Simulation summary

crystal  space group  case  method  surface formation energy [J/m²]
orthorhombic calcium titanate  -  (120)-oriented surface  r2SCAN  1.3
Ag₄CaMg₈  I4/mmm  (112)-oriented surface  r2SCAN  0.9
ordered Cs₀.₅Na₀.₅VO₃  C2/c  (110)-oriented surface  r2SCAN  0.2
MgIn3N4  P-43m  (111) surface  r2SCAN  1.6
GaGe₃Nb₁₂  Fm3̄  (110)-oriented surface  r2SCAN  2.1
Mo₂Tc  P4₂/mmc  (112)-oriented surface  r2SCAN+rVV10  3.5
Ca2Rh3Sb  R-3m  (11-23) surface  r2SCAN  1.3
HfTa8Pt8AuAl9  P31m  (10-10) surface  r2SCAN  2.6
trifluoramine oxide  P2₁/c  (111̄)-oriented surface  r2SCAN+rVV10  0.1
B₈F₁₂O₈Si  P1  (001)-oriented surface  r2SCAN  0.0
CSiTi₂ MAX phase  -  (202̄3)-oriented surface  r2SCAN  2.5
Cs2Mg8Te9  Pm-3m  (110) surface  r2SCAN+rVV10  0.4
NO₅Ta₂Y  Pc  (111̄)-oriented surface  r2SCAN  1.6
scandium zirconate  R3  (0001)-oriented surface  r2SCAN  1.0
Au₅Sc₄Zr  C2/m  (401̄)-oriented surface  r2SCAN  1.3
IrO₆V₂  P4₂/mnm  (101)-oriented surface  r2SCAN  0.9